Calculated properties

1. BiNiPd6 (space group P4/mmm): OFR2 density of states within about 0.2 eV of the Fermi level 1.260 states/eV per atom, spin polarisation near the Fermi level -44.41 %, largest spin moment on one atom 0.914 μB